r2SCAN+SOC predicts that a strontium substitutional on lanthanum (Sr_La) (14-fold site) in La5AgPb3 (P6_3/mcm) (1 of 20 replaced) has an electronic density of states near the Fermi level (within about 0.4 eV) of 0.892 states/eV per atom.

MS1 gives AlTa2W5 (Pm) an electronic density of states near the Fermi level (within about 0.4 eV) of 0.634 states/eV per atom.

PBEsol predicts that a manganese substitutional on vanadium (Mn_V) in Nb3VS6 (P6_322) (1 of 4 replaced) has an electronic density of states near the Fermi level (within about 0.4 eV) of 0.233 states/eV per atom, a spin polarization near E_F of 61.83 %, a net spin magnetization integrated over the cell of 10.26 μ_B and a highest spin magnetic moment among all atomic sites of 3.681 μ_B.

HSE06 predicts that a neutral zinc vacancy (V_Zn) in Mg6ZnGa (Amm2) (simulation box of 32 atoms) has an electronic density of states near the Fermi level (within about 0.4 eV) of 0.323 states/eV per atom.

LDA gives a neutral aluminum-on-copper antisite (Al_Cu) (13-fold site) in IrAgCu2Al4 (P3m1) (simulation box of 32 atoms) an electronic density of states near the Fermi level (within about 0.4 eV) of 0.242 states/eV per atom.

N12 gives a neutral silver vacancy (V_Ag) in TaCo4Ag (F-43m) (simulation box of 24 atoms) an electronic density of states near the Fermi level (within about 0.4 eV) of 1.389 states/eV per atom, a spin polarization near E_F of -44.89 %, a net spin magnetization integrated over the cell of 12.75 μ_B and a highest spin magnetic moment among all atomic sites of 0.939 μ_B.

PBEsol gives Ti2C (Fd-3m) an electronic density of states near the Fermi level (within about 0.4 eV) of 0.522 states/eV per atom.

PBEsol gives Sc4As2PSe (P4/mmm) an electronic density of states near the Fermi level (within about 0.4 eV) of 0.248 states/eV per atom, a G_Hill of 62.62 GPa, an E_Hill of 154.6 GPa, a maximum phonon frequency at Γ (simulation cell) of 292.0 cm-1, a Sc4As3Se–Sc4P3Se mixing energy (Pm-3m endmembers as reference) of 5.890 meV per atom and a Poisson's ratio (Voigt–Reuss–Hill average) of 0.234.

PBEsol predicts that HfTi3Mo4C8 (P2/m) has an electronic density of states near the Fermi level (within about 0.4 eV) of 0.337 states/eV per atom.

HSE06 predicts that a neutral magnesium vacancy (V_Mg) (site 3 of 3) in Ba2Mg4GaSn3 (P-4m2) (simulation box of 30 atoms) has an electronic density of states near the Fermi level (within about 0.4 eV) of 0.362 states/eV per atom.

HSE06 predicts that a neutral tin vacancy (V_Sn) (site 2 of 4) in AuCu5Sn4 (P1) (simulation box of 30 atoms) has an electronic density of states near the Fermi level (within about 0.4 eV) of 0.286 states/eV per atom.

PBEsol predicts that an indium substitutional on strontium (In_Sr) in SrRuO3 (I4/mcm) (1 of 8 replaced) has an electronic density of states near the Fermi level (within about 0.4 eV) of 0.704 states/eV per atom, a net spin magnetization integrated over the cell of 0.000 μ_B and a highest spin magnetic moment among all atomic sites of 0.000 μ_B.

PBEsol gives W2Mo2GeSi7 (Cm) an electronic density of states near the Fermi level (within about 0.4 eV) of 0.138 states/eV per atom.

EV93 predicts that Pt2CuAl6 (Immm) has an electronic density of states near the Fermi level (within about 0.4 eV) of 0.395 states/eV per atom.

r2SCAN gives Mo3WReS9Te (Cm) an electronic density of states near the Fermi level (within about 0.4 eV) of 0.377 states/eV per atom, a spin polarization near E_F of 10.37 % and a highest spin magnetic moment among all atomic sites of 0.438 μ_B.

HSE06 gives a neutral Ga vacancy (site 1 of 3) in Sr2Pt3Ga4Sn (P-4m2) (30-atom cell) an electronic density of states near the Fermi level (within about 0.4 eV) of 0.364 states/eV per atom.